the reaction CH3CH2CHC* → CH3CHCHC* + H* on Ru(0001) by r²SCAN+rVV10//rev-vdW-DF2 (remark: not checked against measurements) -> reaction energy with each species adsorbed separately -0.31 eV
gas-phase reaction NiCp(allyl) → Ni(allyl) + Cp by a collision-limit estimate on ωB97M-V//PBE0-D3(BJ) (remark: not checked against measurements; unsure, as CCSD(T) disagrees) -> log10 of an upper bound on the high-pressure rate constant in s⁻¹ at 200 °C -20.0, log10 of an upper bound on the high-pressure rate constant in s⁻¹ at 300 °C -13.0, log10 of an upper bound on the high-pressure rate constant in s⁻¹ at 400 °C -8.0
native oxide of Co metal (wurtzite CoO(0001) model, 5.7 bridging OH groups per nm²), bis(cyclopentadienyl)ruthenium adsorbed, lateral cell area: 1.40 nm² by transition-state theory on r²SCAN+rVV10 (remark: not checked against measurements) -> activation energy for molecular desorption from the Arrhenius equation at 250 °C 0.66 eV, log10 of the prefactor of molecular desorption in s⁻¹ at 250 °C 16.3, log10 k_des (k_des in s⁻¹) for desorption of the intact molecule at 150 °C 8.4, log10 k_des (k_des in s⁻¹) for desorption of the intact molecule at 250 °C 9.9, log10 k_des (k_des in s⁻¹) for desorption of the intact molecule at 350 °C 10.9, log10 k_des (k_des in s⁻¹) for desorption of the intact molecule at 450 °C 11.6
gas-phase protonolysis TS for TaCl5 + H2O2 → Ta(OOH)Cl4 + HCl, along the singlet reaction coordinate by ωB97X-D3(BJ) -> absolute value of the imaginary frequency 544 cm⁻¹, net charge of the first reactant fragment from Hirshfeld population analysis 0.03 e
I⁻ + PtI⁺ ion-pair channel of gas-phase PtI2 under electron impact by B2GP-PLYP-D3(BJ)//ωB97X-D3(BJ) (remark: not checked against measurements) -> reaction threshold energy from thermochemistry at 0 K 8.49 eV
Pb2ZrTiO6 (PZT 50/50) (R3m), S incorporated on the O sublattice, site 9b, coordination 1 Ti + 1 Zr, d_avg = 2.05 Å, Δμ = 0 relative to the pure elements by r²SCAN with HSE06 band edges (remark: not checked against measurements) -> formation energy with the Fermi level at midgap 3.47 eV, stable charge state q at midgap EF 0.00 e
NiSi (nickel monosilicide) (Pnma), freestanding nanowire (growth direction [100], diameter 0.64 nm), 14 atoms per unit cell, composition Ni7Si7 by RPBE on rescaled r²SCAN geometries (remark: partly reconstructed from the ideal cut; functionals differ widely on its moments) -> Fermi-level DOS per atom 0.872 states/(eV atom)
isolated neutral Se–Xe atom pair, lowest potential curve found, separated-atom asymptote set to zero by scalar-relativistic ωB97M-V (remark: not checked against measurements) -> interaction energy ΔE_int at 0.3 Å 10737.5 eV, interaction energy ΔE_int at 0.35 Å 7315.2 eV, interaction energy ΔE_int at 0.4 Å 5091.4 eV, interaction energy ΔE_int at 0.45 Å 3592.9 eV, interaction energy ΔE_int at 0.5 Å 2624.5 eV, interaction energy ΔE_int at 0.6 Å 1507.4 eV